Simulation summary

bilayer of H-MoSTe (Te-Mo-S from the bottom) on H-MoSTe (S-Mo-Te from the bottom) with its upper layer shifted 5/6 of the cell's long diagonal from AbA AcA stacking, sites lettered from the bottom, anions in capitals, AbA BaB is at 1/3 by r2SCAN+rVV10 (remark: not checked against measurements) => energy relative to AbA BaB stacking 58.07 meV per unit cell, interlayer spacing between the facing atomic planes 4.062 Å
bilayer of H-MoSeTe (Se-Mo-Te from the bottom) on H-MoSeTe (Te-Mo-Se from the bottom) in AbA CbC stacking, sites labeled bottom to top, uppercase for anions and lowercase for cations by r2SCAN+rVV10 (remark: not checked against measurements) => energy relative to AbA BaB stacking 9.70 meV per unit cell, interlayer spacing between the facing atomic planes 3.194 Å, interlayer shear mode of rigid layers 14.1 cm-1, interlayer breathing mode of rigid layers 25.1 cm-1